First-principles data

[SCAN] TiW2Al2 in P4/mbm: E_f = -0.05 eV atom⁻¹